[HSE06 ΔSCF on r2SCAN+rVV10 geometries] amorphous InGaZnO4 with 6.9 OH per nm², surface Zn atom (bonded to 5 O; 2.5 Å below the adsorbate-free surface's top heavy atom) beside reacted AlMe3 (split into C2H6Al (on O) and CH3 (on Ga)), coverage 0.86 per nm² (remark: its lab check passed, but had no case like this; one small patch, and a learned potential made the glass; the surface is metastable, as it has a lower form; its calibration, in a metal, may not carry over; other products may be lower): core-level Zn 2p3/2 binding energy (from the vacuum level of the adsorbate-free surface, calibrated to one measured line) = 1026.04 eV